Calculated properties

Within DFT (PBE), Sc2Ni2SnTe (space group R3m) is found to have a net moment of 0.00 μB/atom.